First-principles data

sinoite (disilicon dinitride oxide), fluorine–vacancy defect pair (F_O–V_Si), charge -3, C1 symmetry, atom: the defect's F, with 1 Si as neighbours | PBEsol at r2SCAN's lattice | single-atom (Einstein) wavenumber (stiffest axis, with all other atoms held): 710 cm-1
α-alumina, carbon–oxygen defect pair (C_Al–O_i), charge -1, C1 symmetry, atom: the defect's C, with 3 O as neighbours | r²SCAN | single-atom (Einstein) wavenumber (stiffest axis, with all other atoms held): 1612 cm-1 | single-atom (Einstein) wavenumber (middle axis, with all other atoms held): 998 cm-1 | single-atom (Einstein) wavenumber (softest axis, with all other atoms held): 669 cm-1
monoclinic gallium oxide, lithium–hydrogen defect pair (Li_Ga–H_i), charge -1, at a 4-fold site of Ga, Cs symmetry, atom: the defect's Li, with 4 O and 1 H as neighbours | r²SCAN | single-atom (Einstein) wavenumber (stiffest axis, with all other atoms held): 632 cm-1 | single-atom (Einstein) wavenumber (middle axis, with all other atoms held): 525 cm-1 | single-atom (Einstein) wavenumber (softest axis, with all other atoms held): 384 cm-1
α-quartz silica in P3_221, carbon–lithium defect pair (C_Si–Li_i), charge -1, C1 symmetry, atom: the defect's C, with 2 O as neighbours | r²SCAN | single-atom (Einstein) wavenumber (stiffest axis, with all other atoms held): 973 cm-1 | single-atom (Einstein) wavenumber (middle axis, with all other atoms held): 868 cm-1 | single-atom (Einstein) wavenumber (softest axis, with all other atoms held): 297 cm-1